Simulation summary

At the AM05 level, a Sb dopant on a Si site (Sb_{Si}) in rhombohedral SrNiSi2 (R-3m) (1 of 16 replaced) shows a density of states within about 0.4 eV of the Fermi energy of 0.345 states/eV per atom.